Calculated properties

compound, symmetry, case, theory, result
1T-stannic selenide, -, "2D sheet, 4 monolayers", DFT-LDA, ionization energy 5.96 eV
TaNbRu2, P4/mmm, "(110) surface, 8.7 Å film", DFT (PBE), density of states within about 0.2 eV of the Fermi level 0.965 states/eV per atom